Computed values

Q: What does r²SCAN with half a core hole give for an O atom (of a hydroxyl; neighbours In at 2.12 Å (which has 6 O), In at 2.12 Å (6 O); H at 0.966 Å; 0.97 Å from the defect) at interstitial H (charge +1; as a hydroxyl; nearest metals In at 2.5 Å, In at 2.5 Å, Ga at 2.5 Å, Ga at 2.5 Å and In at 2.9 Å) in amorphous 2:1:1 indium-gallium-zinc oxide (remark: such values missed their lab check; a learned potential made the glass)?
A: The shift in the O K-edge absorption threshold with respect to the same atom without the defect is 2.10 eV and the O K-edge NEXAFS centroid shift referenced to the same atom without the defect is 0.98 eV.

Task: estimate the LAK with a full core hole on r²SCAN geometries result for an O atom (neighbours Ga at 1.91 Å (which has 4 O), Zn at 2.05 Å (4 O), In at 2.27 Å (5 O), In at 2.32 Å (5 O); 2.73 Å from the defect) at an O vacancy (charge 0; the missing O was bonded to 3 In; nearest metals In at 1.7 Å, In at 1.9 Å, In at 2.0 Å, In at 3.6 Å and Zn at 3.7 Å) in amorphous 3:1:1 indium-gallium-zinc oxide (remark: such values missed their lab check; a learned potential made the glass).
Answer: shift in the O K-edge absorption threshold with respect to the same atom without the defect -0.44 eV and O K-edge NEXAFS centroid shift referenced to the same atom without the defect -0.08 eV

Task: estimate the r²SCAN with half a core hole result for an O atom (of a hydroxyl; neighbours Ga at 1.89 Å (which has 4 O), Zn at 2.01 Å (4 O), Zn at 2.25 Å (4 O); H at 1.011 Å; 1.01 Å from the defect) at interstitial H (charge +1; as a hydroxyl; nearest metals Ga at 2.3 Å, Zn at 2.4 Å, Zn at 2.5 Å, Ga at 2.7 Å and Ga at 2.8 Å) in amorphous Ga-Zn oxide (Ga:Zn = 1:1) (remark: such values missed their lab check; a learned potential made the glass).
Answer: shift in the O K-edge absorption threshold with respect to the same atom without the defect 1.75 eV and O K-edge NEXAFS centroid shift referenced to the same atom without the defect 1.44 eV

Q: What does r²SCAN with a full core hole give for an O atom (neighbours Ga at 1.82 Å (which has 4 O), Ga at 1.85 Å (4 O), In at 2.16 Å (6 O); 3.89 Å from the defect) at an O vacancy (charge +2; the missing O was bonded to 1 In and 2 Ga; nearest metals Ga at 2.1 Å, Ga at 2.2 Å, In at 2.9 Å, In at 3.3 Å and Ga at 3.4 Å) in amorphous indium gallium oxide with an atomic In:Ga ratio of 1:2 (remark: such values missed their lab check; a learned potential made the glass)?
A: The shift in the O K-edge absorption threshold with respect to the same atom without the defect is 0.35 eV and the O K-edge NEXAFS centroid shift referenced to the same atom without the defect is -0.40 eV.